Q: What does r2SCAN+U shifted to the HSE06 gap give for ZnMoF6 (C2/m)?
A: The refractive index n at 53° from [100] (λ = 589 nm) is 1.56, the real part of the refractive index for E ∥ b at 589 nm is 1.61 and the refractive index n for 589 nm light polarised at 19° to the c axis is 1.61.

Task: estimate the r2SCAN shifted to the HSE06 gap result for NpPtPbO6 (P-31c, trigonal).
Answer: ordinary refractive index at 589 nm 2.67 and refractive index n_c at 589 nm 2.47

Task: estimate the r2SCAN shifted to the HSE06 gap result for InLaOSe2 (Aem2, orthorhombic).
Answer: refractive index n along [100] at λ = 589 nm 3.06, real part of the refractive index for E ∥ b at 589 nm 2.97 and refractive index n_c at 589 nm 2.90

Task: estimate the r2SCAN shifted to the HSE06 gap result for Sr2YCu2AlO7 (Ima2).
Answer: refractive index n along [100] at λ = 589 nm 1.88, real part of the refractive index for E ∥ b at 589 nm 2.36 and refractive index n_c at 589 nm 2.33

Q: What does r2SCAN shifted to the HSE06 gap give for SmCsO2 (P6_3/mmc, hexagonal)?
A: The ordinary refractive index at 589 nm is 1.99 and the refractive index n_c at 589 nm is 1.93.

Q: What does r2SCAN+U shifted to the HSE06 gap give for K2NaMnF6 (I4/mmm)?
A: The ordinary refractive index at 589 nm is 1.48 and the refractive index n_c at 589 nm is 1.42.

Q: What does r2SCAN shifted to the HSE06 gap give for Ag3PoF7 (Cm, monoclinic)?
A: The refractive index n for 589 nm light polarised nearly normal to the b–c plane is 1.79, the real part of the refractive index for E ∥ b at 589 nm is 1.80 and the refractive index n for 589 nm light polarised at 5° to the c axis is 1.83.

Q: What does r2SCAN+rVV10 shifted to the HSE06 gap give for NaCaCl3 (R-3)?
A: The ordinary refractive index at 589 nm is 1.65 and the refractive index n_c at 589 nm is 1.64.

Q: What does r2SCAN shifted to the HSE06 gap give for Zn2SeO3F2 (Pnma, orthorhombic)?
A: The refractive index n along [100] at λ = 589 nm is 1.82, the real part of the refractive index for E ∥ b at 589 nm is 1.86 and the refractive index n_c at 589 nm is 1.74.

Task: estimate the r2SCAN shifted to the HSE06 gap result for PuSrNa2F8 (I-4m2, tetragonal).
Answer: ordinary refractive index at 589 nm 1.50 and refractive index n_c at 589 nm 1.51

Task: estimate the r2SCAN+rVV10 shifted to the HSE06 gap result for Mg2KRbP2 (P4mm, tetragonal).
Answer: ordinary refractive index at 589 nm 2.66 and refractive index n_c at 589 nm 2.61

Task: estimate the r2SCAN+rVV10 shifted to the HSE06 gap result for UY3K4S8 (R-3m, rhombohedral).
Answer: ordinary refractive index at 589 nm 1.95 and refractive index n_c at 589 nm 2.06

Q: What does r2SCAN shifted to the HSE06 gap give for LaGdCu2O2S2 (P4mm)?
A: The ordinary refractive index at 589 nm is 2.73 and the refractive index n_c at 589 nm is 2.57.

Task: estimate the r2SCAN+U shifted to the HSE06 gap result for ZnFeGe2O6 (P21/c).
Answer: refractive index n for 589 nm light polarised at 35° to the c axis 1.90, real part of the refractive index for E ∥ b at 589 nm 1.91 and refractive index n at 22° from [100] (λ = 589 nm) 1.94

Q: What does r2SCAN shifted to the HSE06 gap give for GaCsH4 (Pnma, orthorhombic)?
A: The refractive index n along [100] at λ = 589 nm is 1.66, the real part of the refractive index for E ∥ b at 589 nm is 1.65 and the refractive index n_c at 589 nm is 1.65.

Q: What does r2SCAN+U+rVV10 shifted to the HSE06 gap give for Rb3VBr7 (Cm)?
A: The refractive index n at 33° from [100] (λ = 589 nm) is 1.25, the real part of the refractive index for E ∥ b at 589 nm is 1.76 and the refractive index n for 589 nm light polarised at 15° to the c axis is 1.77.